DFT results

crystal; system; functional; remark; result
vacuum-separated Hf₀.₅Zr₀.₅O₂ (101) slab containing 5 cation planes and constructed from the tetragonal structure (space group P42/nmc); indexed on a 3.6 × 3.6 × 5.2 Å cell, Hf and Zr in alternate planes, with 6 H2O taken up on each face per 45 Å² cell; r2SCAN+rVV10; "not checked against measurements; some molecules are loosely bound and turn easily; sensitive to the arrangement of H; the k-mesh can miss a band edge"; "IE (higher-E_vac face) 5.83 eV; ionization energy (IE) on the side with the lower vacuum energy 5.76 eV; depth of the conduction band minimum below the higher of the two surface vacuum levels 0.93 eV; electron affinity (EA) on the lower-vacuum-level side 0.87 eV; calculated bandgap (counting any surface states) 4.89 eV"
free-standing ZrO₂ slab (parent phase: non-polar orthorhombic Pbcn, orientation: (100), cation layers: 6); indexed on a 5.0 × 5.6 × 5.2 Å cell, with 2 H2O taken up on each face per 29 Å² cell; HSE06 on r2SCAN+rVV10 geometries; "not checked against measurements; the Pbcn crystal isn't quite a minimum; sensitive to the arrangement of H; the k-mesh can miss a band edge"; "mean IE of the two faces 6.85 eV; electron affinity E_vac − EC (avg. of both sides) 0.82 eV; calculated bandgap (counting any surface states) 6.03 eV"
vacuum-separated HfO₂ (100) slab containing 6 cation layers and constructed from the monoclinic structure (space group P21/c); with 1 × (O replaced by NH) on each face per 27 Å² cell; HSE06 on r2SCAN+rVV10 geometries; "this method missed its lab check; sensitive to the arrangement of H; the k-mesh can miss a band edge"; ionisation energy from the bulk band edge (mean of both faces) 7.04 eV